First-principles data

the gas-phase conversion of Al(C2H5)(OH)2 to Al(OH)3 via protonolysis by H2O with release of C2H6 was studied in transition-state theory with Eckart tunneling on CCSD(T)//ωB97X-D3(BJ) (remark: the same calculation in ωB97M-V missed its lab check on rates), where its log10 of the rate constant in cm³ molecule⁻¹ s⁻¹ (100 °C, high-pressure limit) equals -13.7, its log10 of the rate constant in cm³ molecule⁻¹ s⁻¹ (200 °C, high-pressure limit) equals -13.6, its log10 of the rate constant in cm³ molecule⁻¹ s⁻¹ (300 °C, high-pressure limit) equals -13.5 and its log10 of the rate constant in cm³ molecule⁻¹ s⁻¹ (400 °C, high-pressure limit) equals -13.4.